Compound	Case	Functional	Remark	Core-level O 1s binding-energy shift (relative to the same atom without the defect) [eV]	Initial-state part of the O 1s shift (relative to the same atom without the defect) [eV]	Final-state (screening) part of the O 1s shift (relative to the same atom without the defect) [eV]
a-Al₂O₃/a-InGaZn₄O₇ stack	O atom (bonded to 3 Al at 1.80 to 1.90 Å; 1.9 Å from the defect's centre; 3.8 Å into the amorphous Al2O3 from the interface) at an O vacancy (charge +2; 5.1 Å into the amorphous Al2O3 from the interface) in a stack	PBEsol ΔSCF on HSE06 geometries	atoms' shifts narrowly missed their lab check; one small model of the interface; includes a wider rearrangement of the stack	1.87	1.91	-0.04